Computed values

Formula; Symmetry; Functional; Structural energy difference, rocksalt (RS) minus this structure [meV/atom]
zinc-blende BeSe; F-43m; r²SCAN; 610